Task: estimate the r²SCAN result for CSi7 (space group R3m).
Answer: lowest optical phonon at the zone centre (negative if imaginary) 99.28 cm⁻¹

Q: What does MACE-MPA-0 (machine-learned potential) give for Mg2TiSiO6 (space group R3) (+2% axial strain in the [0001] direction)?
A: The energy relative to the unstrained cell is 2.953 meV/atom and the uniaxial stress, positive in tension is 4.770 GPa.

Q: What does PBEsol give for Fe2CoPd (space group P4/mmm)?
A: The volume is 12.1 Å³/atom.

Task: estimate the LDA (VWN) result for PdTeSe (space group P3m1) (under biaxial strain of +2% in the (11-20) plane).
Answer: density of states within about 0.2 eV of the Fermi level 0.480 states/eV per atom

Task: estimate the SCAN result for Ta2ZnSn (space group Pmmm) (+1.6% biaxial strain in the (001) plane, other dimensions held).
Answer: density of states within about 0.2 eV of the Fermi level 0.510 states/eV per atom

Task: estimate the PBEsol result for CdCoAsCl (space group R3m) (under an applied pressure of 1 GPa).
Answer: volume 19.5 Å³/atom

Task: estimate the r²SCAN result for ZnSiCl6 (space group P3) (remark: doubtful).
Answer: hole mass (harmonic mean over directions) 1.244 m_e

Task: estimate the HSE06 result for a 2D sheet of GeSb2S4.
Answer: calculated smallest direct gap 0.636 eV